Calculated properties

| formula | symmetry | case | method | remark | result |
|---|---|---|---|---|---|
| interstitial Ba in amorphous SiO₂ | - | charge state +2, EF at midgap, averaged over the lowest-energy site of each cell | PBEsol on r2SCAN geometries | not checked against measurements; a learned potential made the glass | E_sol (ref. bulk Ba) -2.62 eV; solution energy (atomic Ba reference) -4.74 eV |
| non-crystalline InGaZnO₄ | - | O atom (bonded to 3 Ga; 2.81 Å from the defect) at interstitial H (charge -1; as H on metal; nearest metals Ga at 1.6 Å, Zn at 1.8 Å, Ga at 2.9 Å, In at 3.0 Å and Ga at 3.2 Å) | HSE06 on r2SCAN geometries | such values missed their lab check; a learned potential made the glass; usually not the lowest form at this charge | ¹⁷O C_Q 4.50 MHz |
| α-cristobalite SiO₂(101) surface with 2.4 OSi(CH3)3 and 2.4 OH groups per nm² | - | O atom (bonded to C and Al) of intact adsorbed AlMe2(OiPr), coverage = 0.61/nm2 | r2SCAN ΔSCF on r2SCAN+rVV10 geometries | its lab check passed, but had no case like this; one of several forms of this termination | O 1s XPS peak position on a binding-energy scale zeroed at the adsorbate-free surface's vacuum level and calibrated with one measured line 535.09 eV; ΔEB(O 1s) relative to the substrate line -2.17 eV; initial-state contribution to the O 1s core-level shift relative to the substrate peak -1.91 eV; O 1s final-state shift vs. the substrate line -0.26 eV |
| (1̄11)-oriented monoclinic HfO₂ after surface hydroxylation (2.3 × 10¹⁴ terminal and 2.3 × 10¹⁴ bridging OH groups/cm²) | - | C atom (in C2F3O2; bonded to 3 F and C) of the adsorbed product of the step OH* + CF3COOH → O2CCF3* + H2O, coverage = 0.76/nm2 | PBEsol ΔSCF on r2SCAN+rVV10 geometries | its lab check passed, but had no case like this; the product may have lower forms | C 1s XPS peak position on a binding-energy scale zeroed at the adsorbate-free surface's vacuum level and calibrated with one measured line 297.37 eV |
| Ag_5 cluster on 1L-WS₂ | - | energetically preferred flat adsorption geometry | r2SCAN+rVV10 | the flat form isn't level | shortest Ag-Ag bond length in the cluster 2.67 Å; shortest interatomic distance to S in the surface 2.60 Å; sum of the Bader charges of the cluster atoms 0.39 e; net Hirshfeld spin moment of the cluster 0.5 μ_B; adhesion energy from a single-point free-cluster reference at the supported geometry (positive if bound) 1.97 eV |
| gaseous LaMe2(OH) | - | name: hydroxodimethyllanthanum | PBE0-D3(BJ)//ωB97X-D3(BJ) | not checked against measurements | vertical ionization potential 7.75 eV; adiabatic ionization energy 7.06 eV; vertical electron affinity (VEA) 0.57 eV; adiabatic electron affinity 0.61 eV; vertical detachment energy of the anion 0.69 eV |
| Ir(111) with a quarter monolayer of O adsorbed at fcc hollows in a (2×2) pattern | - | Ge atom (in GeH2; bonded to 2 H, and to 2 Ir of the surface) of reacted GeH4 (split into GeH2 (on Ir) and 2 × H (on Ir)), coverage = 0.98/nm2 | RPBE ΔSCF on r2SCAN+rVV10 geometries | its lab check passed, but had no case like this; a 3p hole stands in for the 3d one; other products may be lower | Ge 3d5/2 core-level binding energy relative to EF (calibrated against one experimental peak) 29.15 eV |
| MoO₂Cl₂_ads + BH₂_ads → MoO₂Cl_ads + BH₂Cl_ads over Mo(321) | - | - | harmonic transition-state theory on RPBE//rev-vdW-DF2 | only an estimate, as no saddle converged; further bonds break past the saddle | log₁₀(k1/s⁻¹), forward step, per site with θ = 1 for each adsorbed reactant, T = 200 °C -4.1; log₁₀(k1/s⁻¹), forward step, per site with θ = 1 for each adsorbed reactant, T = 300 °C -1.1; log₁₀(k1/s⁻¹), forward step, per site with θ = 1 for each adsorbed reactant, T = 400 °C 0.9; log10 of the reverse reaction rate per site in s⁻¹ at unit coverages and 300 °C 5.8 |
| monolayer H-terminated Si(110) (one H per top Si atom) after adsorbing 4.8 HF molecules per nm² | - | reaction HF(g) → HF(surface, split or whole), A = 1.25 nm² per surface cell | r2SCAN+rVV10 | this method missed its lab check on metals; a rebuilt layer, which a real surface needn't reach | mean differential reaction energy over the range from zero to this coverage -1.18 eV; interval-averaged reaction energy (coverage from 3.2/nm² to the current coverage) -1.40 eV |
| N-doped amorphous In-Zn-O (one N_O, In:Zn = 1:1) | - | O site originally coordinated by Zn (1.96 Å) and two In (2.02 and 2.14 Å) | hybrid DFT (HSE06) | a learned potential made the glass; not checked against measurements, and a related check on crystals missed; a single hole may be bound too weakly; one site in one model | Ec − ε(1+/0) 0.48 eV; Ec − ε(0/1−) 0.13 eV; ε(1+/0) − Ev 1.61 eV; ε(0/1−) − Ev 1.96 eV |
| 2-atom Ir cluster on clean W₂N(001) in the tetragonal β-Mo₂N structure type | - | lowest-energy motif found, surface reactions not excluded | r2SCAN+rVV10 | this method missed its lab check; it reacts with the surface, and a lower structure may well be missing; the slab's magnetism may be an artefact; the surface is metastable, as it has a lower form | binding energy per atom relative to isolated adatoms (positive = bound) 0.01 eV; excess energy per atom relative to the bulk metal -0.17 eV; per-atom atomization energy of the supported cluster, to free atoms and the bare surface 7.75 eV |
| aqueous-phase oxidation of In(OH)₂(H₂O)-SbH₂ (a model cluster for InSb) with H₂O₂ at the In-Sb bond | - | with 3 extra water molecules treated explicitly, 1 mol L⁻¹ etchant, oxidation via a multistep mechanism | LC-ωPBE-D3(BJ)/SMD//B3LYP-D4 | this method missed its lab check; the change with temperature is unreliable; the metal has fewer neighbors than in many solids, so may react far more easily than its film; the metal may hold too few waters; ωB97M-V's barriers on metals are below measured ones | per-bond log10 TST rate (rate in s⁻¹) for 1 M etchant at T = 80 °C -9.6 |
| CHNH(ads) on the mixed Si–Ti termination of C54-TiSi₂(131) (unit cell edges a < b < c) | - | - | optB88-vdW//rev-vdW-DF2 | the same calculation in rev-vdW-DF2 missed its lab check | formation energy referenced to gas-phase CH₄, NH₃ and H₂ 0.51 eV |
| 4-layer stack of BN in Ab Bc Ca Ac stacking | - | site order: bottom to top, uppercase = anion | rev-vdW-DF2 | not checked against measurements | separation of the closest atomic planes of layers 1 and 2 (numbered bottom to top) 3.272 Å; separation of the closest atomic planes of layers 2 and 3 (numbered bottom to top) 3.264 Å; separation of the closest atomic planes of layers 3 and 4 (numbered bottom to top) 3.289 Å |
| hcp Ru | P6₃/mmc | - | r2SCAN + SOC + Boltzmann transport | - | phonon-limited electrical resistivity along a at 673 K 17.6 μΩ cm; electron-phonon resistivity at 673 K along [001] 13.4 μΩ cm; average electrical resistivity over crystal directions at 673 K, phonon scattering only 15.9 μΩ cm |
| single Rh atom on freestanding pristine monolayer 1H-MoS₂ | - | at its adsorption site | r2SCAN+rVV10 | - | Bader partial charge of rhodium 0.28 e; m_Hirshfeld(Rh) 0.68 μ_B; total spin moment of the cell 1 μ_B; shortest rhodium–sulfur distance 2.24 Å; shortest rhodium–molybdenum distance 2.72 Å |